First-principles data

At the r2SCAN level, MnFe₂Pt₃Ni₆ (Pmm2) shows a magnetic moment of 1.31 μB/atom.

At the PBEsol level, Ge5SiN8 (Pm) (+2% biaxial strain in the (100) plane, other dimensions held) shows an electron effective mass of 0.26 m_e.

At the PBEsol level, CdHgZn3S5 (R3m) (-2.25% biaxial strain in the (11-20) plane) shows a hole mass (harmonic mean over directions) of 0.394 m_e, an energy relative to the unstrained cell of 7.794 meV/atom and a mean in-plane stress, positive in tension of -2.426 GPa.

According to non-SCC DFTB+LJ (tight binding), h-BN (P63/mmc) (+1.6% uniaxial strain along [11-20]) (remark: doubtful) has a hole mass (harmonic mean over directions) of 0.976 m_e.

According to Stillinger-Weber (force field), Cd3ZnSe4 (P3m1) (+4.5% uniaxial strain along [11-20]) has a volume of 26.9 Å³/atom.

At the PBEsol level, Cs₂LiGaH₄F₂ (C2/m) (ε_[001] = -2%, uniaxial) (remark: without LO-TO splitting) shows a highest zone-center phonon of 1500 cm-1.

According to PBE, PbZrNSb (P3m1) has a density of states within about 0.2 eV of the Fermi level of 0.449 states/eV per atom and a mean Fermi velocity of 7.735 10⁵ m/s.

According to PBEsol, TaVO5 (P21/m) (+4.5% shear strain between [100] and [010]) has a theoretical smallest direct gap of 1.629 eV.

According to PBE+D3, β-diantimony tetroxide (C2/c) has a formation energy of -1.44 eV/atom. In experiments on Sb2O4 (cervantite, Pna21), the formation enthalpy is -907.5 kJ/mol (298.15 K).

According to PBEsol, TiCrN2 (Imma) has a magnetic moment of 0.54 μB/atom.

According to WC, TiReGe (P6̄2m) (ε_[112̄0] = +2%, uniaxial) (remark: doubtful: the k-mesh, or the interpolation on it, may be too coarse) has a density of states within about 0.2 eV of the Fermi level of 0.237 states/eV per atom.

At the r2SCAN level, tetragonal Ba122 (I4/mmm) shows a density of states within about 0.2 eV of the Fermi level of 0.619 states/eV per atom.

According to PBE, CdZnO₂ (R3m) (ε_[0001] = +1%, uniaxial) (remark: without LO-TO splitting) has a highest zone-center phonon of 510 cm-1.

At the r2SCAN level, MgSn5O6 (P3m1) (remark: doubtful: it includes the strain energy of another functional's geometry) shows a formation energy of -1.30 eV/atom.

According to PBE, Al₂CS (P3m1) has a theoretical smallest direct gap of 2.173 eV.

At the PBE level, TlGaF₄ (I4̄m2) shows a volume of 19.0 Å³/atom.

According to optB88-vdW, CdTiO₂S (P4/mmm) (cell parameters taken from PbTiO₂S) has a theoretical band gap of 0.00 eV.

At the vdW-DF level, Ag₃LiS₂ (Ibam) (ε_[100] = -1.5%, uniaxial) shows a volume of 23.6 Å³/atom.

According to PBEsol, Hf₃AuZn₂ (P3̄m1) has a volume of 18.1 Å³/atom.

According to PBE, PbSiC₂ (P3m1) (-2% (0001) biaxial strain) has a strain normal to the (0001) plane of 0.567 %.

According to r2SCAN, a sheet of SnMgO₂ (-1.5% uniaxial strain along the shortest lattice vector) (remark: doubtful) has an ionization potential of 3.62 eV.

At the MACE-MPA-0+D3(BJ) (machine-learned potential) level, delta-gallium selenide shows an elastic constant C44 of 13.59 GPa.

At the MACE-MPA-0 (machine-learned potential) level, Th2Fe17 (R-3m) shows a formation energy of -0.01 eV/atom.

According to LDA, Fe₃Co (Cmmm) (ε_[001] = +0.75%, uniaxial) has a lattice constant a of 2.730 Å, a lattice constant b of 3.901 Å, a lattice constant c of 7.856 Å, a density of 8.991 g/cm³, a mean distance to the nearest neighbour of 2.381 Å and a shortest distance from Co to its first shell of neighbours of 2.381 Å.